First-principles data

the reaction cyclo[CCH2CH2CHCHCH2CHCH]* + O* → cyclo[CCCH2CH2CHCHCH2CH]* + OH* on Rh(211); harmonic transition-state theory on rev-vdW-DF2 (remark: this method missed its lab check on barriers); log10 of the forward rate constant in s⁻¹ (200 °C, per site at unit coverages) 1.7; log10 of the forward rate constant in s⁻¹ (300 °C, per site at unit coverages) 3.7; log10 of the forward rate constant in s⁻¹ (400 °C, per site at unit coverages) 5.1; log10 of the backward rate constant in s⁻¹ (300 °C, per site at unit coverages) 0.8
Ag (Fm-3m), Sb on Ag's site; LAK + defect scattering theory; residual resistivity in the dilute limit 8.07 μΩ cm per at.%
diamond cubic Si (Fd-3m), interstitial N, charge +1, C2v symmetry, local vibrational mode: the highest of 2, mainly a stretch of Si-N; r2SCAN; share of the mode's kinetic energy (on the defect's N) 0.70; share of the mode's kinetic energy (on a Si 1.70 Å from the defect's N) 0.30; angle of the motion from a ⟨100⟩ direction (for the defect's N) 1 degrees
Mo (#229), kink in the [1-11]-directed step bounding the (110) terrace, from the unreconstructed (17 14 -5) vicinal surface, kink spacing 11.7 Å, terrace width 9.1 Å; PBEsol; lowering of the kink energy by relaxation 157 meV; number of missing neighbours per kink (within 3.25 Å, beyond the straight step's) 1.33
SiC (P63mc), C on Si's site at the quadruple Shockley stacking fault (4,4) on (0001), 4H polytype, Zhdanov numbers counted towards the Si face, charge 0; r2SCAN (VASP) (remark: not checked against measurements); segregation energy (on the site nearest the fault plane, negative if bound, from the bulk's cubic site) 0.037 eV; segregation energy (on the lowest site near the fault, negative if bound, from the bulk's cubic site) -0.013 eV
gas-phase DEA reaction e⁻ + Ge2H6 → GeH3⁻ + GeH3; ωB97M-V//ωB97X-D3(BJ) (remark: not checked against measurements); thermochemical threshold energy at 0 K 1.27 eV
V2Al5Ge5 (vanadium aluminum germanide) (#63), r2SCAN-optimized geometry with lattice parameters a < c < b; PBEsol; ballistic conductance per area (across the (111) plane) 0.234 ×10¹⁵ S/m²
reduced-density amorphous InGaZnO4 (ρ = 5.53 g cm⁻³), O atom (neighbours Ga at 1.89 Å (which has 5 O), In at 2.08 Å (6 O), In at 2.20 Å (6 O)), defect-free quenched configuration #1, spectral broadening 1 eV, measured ZnO peak used as the energy calibration standard; r2SCAN with half a core hole (remark: not checked against measurements; a learned potential made the glass); peak cross-section of the O K-edge absorption (1st of 4 peaks) 0.95 Mb; peak cross-section of the O K-edge absorption (2nd of 4 peaks) 0.99 Mb; peak cross-section of the O K-edge absorption (3rd of 4 peaks) 0.65 Mb; peak cross-section of the O K-edge absorption (4th of 4 peaks) 0.53 Mb
amorphous In-Ga-Zn-O (In:Ga:Zn = 3:1:1), O atom (bonded to 2 In, 1 Ga and 1 Zn; 2.50 Å from the defect) at an O vacancy (charge 0; the missing O was bonded to 2 In and 2 Zn; nearest metals In at 1.7 Å, Zn at 2.1 Å, In at 2.2 Å, Zn at 2.6 Å and Ga at 3.2 Å); LAK on r2SCAN geometries (remark: such values missed their lab check; a learned potential made the glass); quadrupole coupling C_Q of ¹⁷O 3.92 MHz
GaN (gallium nitride), interstitial Ag atom, spin magnetic moments of 1 and 0 μB in charge states +2 and +1, respectively; HISS (remark: such barriers missed their lab check, and real ones can be far lower); classical capture barrier from the configuration-coordinate curves (hole capture at charge +1) 0.00 eV; Marcus capture barrier (hole capture at charge +1) 0.00 eV
AlN (wurtzite), Sc content 50% of cation sites, (0001) film, -3% biaxial strain, Al24Sc24N48 SQS cell, homogeneous polarization switching via the h-BN-like structure; r2SCAN (remark: the same calculation in r2SCAN+rVV10 missed its lab check; real films switch at far lower fields); intrinsic coercive field from the path's steepest slope (forward) 24.6 MV/cm; intrinsic coercive field from the path's steepest slope (backward) 24.1 MV/cm
amorphous In-Ga-Zn-O (In:Ga:Zn = 2:1:1), O atom (bonded to 3 In and 1 Ga; to 2 In and 1 Ga without the defect; 3.71 Å from the defect) at an O vacancy (charge +2; the missing O was bonded to 1 In, 1 Ga and 2 Zn; nearest metals Zn at 1.9 Å, In at 2.4 Å, Zn at 2.8 Å, Ga at 2.8 Å and Ga at 3.6 Å); r2SCAN (remark: such values missed their lab check; a learned potential made the glass; includes a lasting rearrangement of the glass); quadrupole coupling C_Q of ¹⁷O -4.11 MHz; field-gradient asymmetry η 0.70
surface of dried amorphous SiO2, with exposed Si atoms under strain and 1.4 free OH per square nanometre, C atom (bonded to 3 H and C) of intact adsorbed BuNH2, adsorbed at a surface density of 0.69 × 10¹⁴ per cm²; HSE06 ΔSCF on r2SCAN+rVV10 geometries (remark: its lab check passed, but had no case like this; one small patch, and a learned potential made the glass; the surface is metastable, as it has a lower form); core-level C 1s binding energy (from the vacuum level of the adsorbate-free surface, calibrated to one measured line) 290.41 eV
a proton bound to O at the head-to-tail 90° domain wall on (101) in tetragonal PbTiO3, charge +1, defect at (0.5, 0.5, 0) of the non-polar parent's cell, one defect per 89 Å² of wall; r2SCAN+rVV10 (remark: not checked against measurements; the periodic cell distorts the wall's potential step; uncorrected for its images' field, which can attract the wall); binding energy to the wall (positive if they attract) 0.132 eV; size of its energy difference between the two domains 0.029 eV
clean TiN(100) surface, N atom (in C4H12NSi; bonded to 2 C and Si, and to Ti of the surface) of the adsorbed product of the step SiMe2(NMe2)2 → SiMe2(NMe2)* + NMe2*, adsorbed at a surface density of 0.86 × 10¹⁴ per cm²; r2SCAN+rVV10 (remark: the product may have lower forms); bond length N-C 1.47 Å; bond length N-Si 1.89 Å; bond length N-Ti (to the surface) 2.32 Å; height above the adsorbate-free surface's top heavy atom 2.3 Å
gas-phase dissociation Co(NH2)(chd) → Co(chd) + NH2, chd: 1,3-cyclohexadiene; B2GP-PLYP-D3(BJ)//ωB97X-D3(BJ) (remark: not checked against measurements; a ground state's spin is unsure; spin-contaminated); bond dissociation energy at 0 K 3.52 eV
o-HfO2 (#29), O vacancy defect neighboring a substitutional N impurity at the O site, lowest-energy configuration for each charge state; DD-r2SCAN (remark: not checked against measurements); lowest principal value of the elastic dipole (positive if it expands the crystal) (charge +1, Fermi level at the valence band top) -5.2 eV; middle principal value of the elastic dipole (positive if it expands the crystal) (charge +1, Fermi level at the valence band top) 3.5 eV; highest principal value of the elastic dipole (positive if it expands the crystal) (charge +1, Fermi level at the valence band top) 7.7 eV
rock-salt MgO with 4 Be for Mg in 16 formula units, one quasi-random cell, (001) film at 0% biaxial strain, space group P1, pseudocubic axes a ≤ b; r2SCAN+rVV10 (remark: not checked against measurements); lattice constant a 4.143 Å; lattice constant b 4.151 Å; lattice constant c 4.178 Å; volume per formula unit 17.94 Å³; largest deviation of a cell angle from 90° 1.5 degrees
Al0.67Sc0.33N (wurtzite), Ga content 8.33% of cation sites, film orientation (0001), -3% biaxial strain, Al28Sc16Ga4N48 simulation cell, one quasi-random structure; r2SCAN (remark: the same calculation in r2SCAN+rVV10 missed its lab check); electromechanical coupling kt² 5.7 %
step in which adsorbed CH3C(CH)C(CH2)CH3 and adsorbed O react to give adsorbed CH3C(C)C(CH2)CH3 and adsorbed OH on Ru(0001); rev-vdW-DF2; C-H distance in the transition state (breaking bond) 1.51 Å; H-O distance in the transition state (forming bond) 1.29 Å; magnitude of the transition state's imaginary frequency (rigid slab) 1605 cm-1; net Bader charge on the adsorbate in the transition state -1.33 e; zero-point correction to the forward barrier -0.13 eV
TaCl5 adsorbed on Ir(111)-(2×2)-O with 0.25 ML O in fcc hollows, 0.98 intact molecules per nm²; r2SCAN+rVV10 (remark: at best metastable, as a reacted form is lower in r2SCAN+rVV10; a bond of the surface opens); net Bader charge on the adsorbate 0.09 e; work function change on adsorption 0.64 eV
isolated Be⁰–As⁰ atom pair, lowest-energy electronic solution found; scalar-relativistic r2SCAN; highest occupied orbital energy (1.4 Å apart) -5.94 eV; highest occupied orbital energy (1.5 Å apart) -5.65 eV; highest occupied orbital energy (1.6 Å apart) -5.40 eV; highest occupied orbital energy (1.8 Å apart) -5.04 eV; highest occupied orbital energy (2 Å apart) -4.70 eV
O-site F in amorphous In-Ga mixed oxide ([In]:[Ga] = 1:1), at the oxygen site bound to gallium at 1.88 and 1.93 Å and to indium at 2.17 Å before defect formation; DD-PBE0 (remark: a learned potential made the glass; not checked against measurements; one site in one model; includes a lasting rearrangement of the glass); reaction energy of filling the O vacancy (negative if favourable) (from ½F2, charge 0 when empty and +1 when filled, Fermi level at the conduction band minimum) -4.66 eV; reaction energy of filling the O vacancy (negative if favourable) (from ½F2, charge +2 when empty and +1 when filled, Fermi level at the conduction band minimum) -4.72 eV
reaction ScCp2Cl* + H* → ScCpCl* + CpH* on Al/Sc-terminated Al3Sc(111); optB88-vdW//rev-vdW-DF2 (remark: this method puts whole depositions too far uphill); reaction energy (each species adsorbed separately) 0.19 eV
the gas-phase oxygen transfer RhCl(CO) + N2O → RhOCl(CO) + N2; transition-state theory with Eckart tunneling on ωB97M-V//ωB97X-D3(BJ) (remark: this method missed its lab check on rates); log10 of the reaction probability per collision (100 °C, high-pressure limit) -16.4; log10 of the reaction probability per collision (200 °C, high-pressure limit) -13.6; log10 of the reaction probability per collision (300 °C, high-pressure limit) -11.8; log10 of the reaction probability per collision (400 °C, high-pressure limit) -10.5
HfO2/SiO2/(001) Si heterostructure, O atom (bonded to 2 Si at 1.64 to 1.66 Å with an angle of 140°; 5.8 Å from the defect's centre; 1.0 Å into the amorphous SiO2 from the Si/SiO2 interface at the channel's upper face) at interstitial H (charge +1; 0.9 Å into the Si from the Si/SiO2 interface at the channel's upper face) in a stack; HSE06 ΔSCF (remark: atoms' shifts narrowly missed their lab check; one small model of the interface); core-level O 1s binding-energy shift (relative to the same atom without the defect) 0.24 eV
single K atom on freestanding monolayer h-BN with a single B vacancy whose 3 rim atoms are exchanged for O; RPBE on r2SCAN+rVV10 geometries (remark: the same calculation in r2SCAN+rVV10 missed its lab check); binding energy (at its deepest site, against the free atom, positive if bound) 0.04 eV; energy relative to the free atom (at the transition state for passing through) 6.18 eV; energy relative to an adatom on the pristine sheet (at its deepest site) -0.12 eV; energy relative to an adatom on the pristine sheet (at the transition state for passing through) 6.10 eV
(0001) face of bare cobalt, ordered monolayer of the sulfonic acid C8H18O3S (R-SO3H → RSO3* + ½ H2, R = octyl), surface density 3.17 molecules per nm², 1 in each cell; rev-vdW-DF2 (remark: not checked against measurements); reaction energy per molecule (from the uncoated surface and the gas, negative if favourable) -1.83 eV; reaction energy per area (from the uncoated surface and the gas, negative if favourable) -5.8 eV/nm²; work function of the uncoated surface 5.23 eV
β-Si3N4(0001) with 6.0 OH and 6.0 NH per nm², carrying the product of Ru(dmbd)(CO)3 → Ru(dmbd)(CO)2* + CO, reaction Ru(dmbd)(CO)2* + H2 → RuH(CO)2(dmbd·H)*, 1.50 nm² cell, gas at 10 Pa; transition-state theory on rev-vdW-DF2//r2SCAN+rVV10 (remark: not checked against measurements; a lower path may exist; the product can fall back, so it assumes a further step that takes 1 s; the saddle may be that of another motion; the slab has a lower form); log10 of the net rate per site in s⁻¹, ignoring competing reactions (150 °C) -6.6; log10 of the net rate per site in s⁻¹, ignoring competing reactions (250 °C) -7.3; log10 of the net rate per site in s⁻¹, ignoring competing reactions (350 °C) -7.8; log10 of the net rate per site in s⁻¹, ignoring competing reactions (450 °C) -8.2
the reaction Al(CH3)F* → AlF* + CH3* on Al/Rh-terminated RhAl(110); rev-vdW-DF2; Al-C distance in the transition state (breaking bond) 2.64 Å; magnitude of the transition state's imaginary frequency (rigid slab) 155 cm-1; net Bader charge on the adsorbate in the transition state 0.33 e; zero-point correction to the forward barrier -0.03 eV
gaseous CaS, name: calcium monosulfide; binary-encounter-Bethe (BEB) theory on Hartree-Fock orbitals with an ωB97M-V threshold (remark: not checked against measurements); peak total electron-impact ionization cross section 13.1 Å²; electron energy at the peak of the ionization cross section 38 eV
Al3Ti (I4/mmm), free-standing 0.69 nm thick (112) film, D022 structure, 3 atomic layers; r2SCAN (remark: magnetic here, unlike the bulk, perhaps spuriously); relaxed interlayer spacing (layers 1 and 2 from the top) 2.288 Å; relaxed interlayer spacing (layers 2 and 3 from the top) 2.288 Å